DFT results

With r2SCAN+rVV10, we obtain for Ta2O3I4 [#12] a ΔHf of -1.73 eV per atom.